First-principles data

compound, space group, case, method, E_vac − E_VBM [eV]
GdO2, C2/m, "(010) surface, 7.8 Å film", DFT-PBEsol, 4.11